Simulation summary

Within GGA-PBEsol, NdInOS (space group P4/nmm) (on the lattice of NdNaOS) is found to have a mean nearest-neighbour (NN) spacing of 2.600 angstrom and a mean In-site bond distance (CN = 8) of 2.924 angstrom. Within GGA-PBEsol, SnGe (space group P3m1, trigonal) is found to have a DOS near EF (about ±0.2 eV) of 0.120 states/eV per atom. Within r²SCAN, Nb2CIn MAX phase is found to have a cell volume per atom of 16 Å³/atom. Pb2ZrTiO6 (space group P4/mmm) was studied in r²SCAN, where its min. optical phonon freq. at Γ (imag. as negative) equals -225.2 cm-1. In2GaAlP4 (space group R3m, rhombohedral) (uniaxial [11-20] strain of +2.4%) was studied in PET-MAD-S 1.6+D3(BJ) (machine-learned potential), where its strain-induced change in total energy equals 3.855 meV/atom and its uniaxial stress (+ tensile, − compressive) equals 2.272 GPa. Within WC, K2NaAlF6 (space group Fm-3m, cubic) (+2% isotropic strain within the (111) plane) is found to have a computed band gap of 6.9 eV. Within GGA-PBEsol, ZrTaGe2 (space group Pmm2, orthorhombic) (uniaxial [010] strain of -2.4%) is found to have a cell volume per atom of 18 Å³/atom. Al3P2As (space group Cm, monoclinic) was studied in DFT-LDA (remark: doubtful: it includes the strain energy of another functional's geometry), where its relative energy vs. Imm2 ordering equals 1.752 meV/atom. Cr2GeO4F2 (space group Pnma, orthorhombic) was studied in GGA-PBEsol (remark: not the ground state), where its computed band gap equals 1.2 eV. GdFeNi3B (space group P6/mmm, hexagonal) was studied in PBE+U, where its computed gap between occupied and unoccupied bands at the sampled k-points (may overestimate the band gap, reported as 0 below 0.1 eV) equals 0.00 eV. Within GGA-PBE, CuAlSn2O6 (space group R3) is found to have a cell volume per atom of 11 Å³/atom. A freestanding sheet of InGaS2 (isotropic in-plane strain of -1%) was studied in optB86b-vdW, where its computed band gap equals 2.2 eV.